First-principles data

formula; space group; case; theory; remark; result
SnSSe; #160; Te atom occupying a Se lattice site (site 2 of 2), 1-in-8 replacement; r²SCAN; -; "a 7.621 Å; c-axis length 18.60 Å; average distance from the dopant site to its 3 nearest neighbors 2.883 Å; change in average atomic volume 1.839 %"
Fe₃Ni; #223; Pt atom occupying a Ni lattice site, doped with 12.5% platinum; SOGGA; -; "density of states within about 0.4 eV of the Fermi energy 1.041 states/eV per atom; DOS spin polarization near EF -38.80 %; M_tot per cell 65.38 μB; maximum spin magnetic moment on a single atom 2.490 μB"
Tl₂VF₆; #225; neutral Tl-on-vanadium antisite, 36-atom supercell, referenced to the pure elements; optB88-vdW; doubtful: it includes the strain energy of another functional's geometry; ΔEf 6.24 eV
La₂Pd₂O₅; #84; (1 1 0)-oriented surface, d_slab = 9.4 Å; HSE06; -; CBM depth below vacuum 1.81 eV
SrCa₃Pt₂Pd; #160; -; vdW-DF-C09; -; "density of states within about 0.4 eV of the Fermi energy 0.304 states/eV per atom; alloy formation enthalpy from the R3̄m parent compounds Ca₄Pt₂Pd and Sr₄Pt₂Pd 0.465 meV/atom"
Ta₂W₂Mo₃P₇; #156; Fe atom occupying a W lattice site (site 1 of 2), 1-in-8 replacement; PBEsol+SOC; -; "density of states within about 0.4 eV of the Fermi energy 0.373 states/eV per atom; M_tot per cell 2.432 μB; maximum spin magnetic moment on a single atom 1.783 μB; largest single-atom μ_orb (magnitude) 0.014 μB"
SrPd₄In₆; #121; (1 0 0)-oriented surface, d_slab = 10.5 Å; mBEEF; -; work function Φ 4.26 eV
CaSeO₃; #14; Sb atom occupying a Se lattice site, 1-in-8 replacement; TM; doubtful: it includes the strain energy of another functional's geometry; energy of substitution 0.29 eV
Sc3Ir2NiSn3; P-62m; In substituting for Sn, 16.7% In; HSE06; -; density of states within about 0.4 eV of the Fermi energy 0.283 states/eV per atom
CrAuSe₄; #10; neutral Au vacancy, 24-atom supercell, referenced to the pure elements; PBEsol; -; ΔEf 1.38 eV
BaZrO₃; #140; Re atom occupying a Zr lattice site, 1-in-6 replacement; r²SCAN; -; "M_tot per cell 3 μB; maximum spin magnetic moment on a single atom 1.651 μB"
Sr₂PbSnO₆; #14; neutral O vacancy (site 1 of 3), periodic cell with 40 atoms; PBEsol; -; "calculated largest energy gap near the Fermi level 0.917 eV; calculated occupied-unoccupied gap 0.917 eV"
ScMnGe; P4/nmm; (001) surface, 6.7 Å film; PBEsol+SOC; -; "density of states within about 0.2 eV of the Fermi energy 0.329 states/eV per atom; maximum spin magnetic moment on a single atom 1.989 μB; largest single-atom μ_orb (magnitude) 0.016 μB"
CuAsSe₂; #62; 2D sheet, 1 monolayer; rVV10; -; CBM depth below vacuum 4.54 eV
Y₃Sc₂InN₆; #8; O atom occupying a N lattice site (next to 2 In, 3 Sc and 1 Y), 1-in-12 replacement; r²SCAN; -; energy of substitution -2.74 eV
ordered In₀.₂₅Al₀.₇₅As; #25; -; vdW-DF3-opt2; -; atomic volume 24.5 Å^3/atom
TiV₅Sb₂; #115; -; MGGAC; -; density of states within about 0.4 eV of the Fermi energy 0.962 states/eV per atom
Ta₂CuPtPd₁₂; #139; -; PBEsol; -; calculated electronic band gap 0.00 eV
Hf₅Co₂Sb; #69; neutral Sb vacancy, 32-atom supercell, referenced to the pure elements; r²SCAN; -; ΔEf 4.06 eV
ordered In₀.₅Ga₀.₅F₃; #148; -; HSE06; -; "calculated largest energy gap near the Fermi level 6.901 eV; calculated occupied-unoccupied gap 6.901 eV"
Co₂AlSi₂; #164; (101̄0)-oriented surface, d_slab = 6.7 Å; r²SCAN; -; density of states within about 0.2 eV of the Fermi energy 0.475 states/eV per atom
Mg₂Zn₂Al; -; (100)-cut slab, ca. 13 Å thick, in the ordered crystal's own setting; HSE06; -; calculated electronic band gap 0.00 eV
H₆CdI₂C₂N₂O₂; #2; neutral I vacancy, periodic cell with 30 atoms; r2SCAN+D3(BJ); doubtful: the cell isn't fully relaxed; "M_tot per cell 1 μB; maximum spin magnetic moment on a single atom 0.280 μB"
Fr₂LiInCl₆; #225; neutral interstitial Kr atom, 40-atom supercell, referenced to the pure elements; PBEsol; -; ΔEf 2.59 eV